DFT results

[r2SCAN+rVV10] Si(100)-(2×1) with one OH and one H coadsorbed on each dimer in a non-alternating arrangement along the row, F atom (in a molecule with no bond to the surface; bonded to Cl; accepting an H bond from O; one of 2 alike) of intact adsorbed ClF3, adsorbed at a surface density of 0.85 × 10¹⁴ per cm² (remark: the surface is metastable, as it has a lower form; at best metastable, as a reacted form is lower): F–Cl bond length = 1.83 angstrom, H-to-acceptor distance in the hydrogen bond received from oxygen = 1.87 angstrom, perpendicular height above the outermost heavy atom of the adsorbate-free substrate = 0.9 angstrom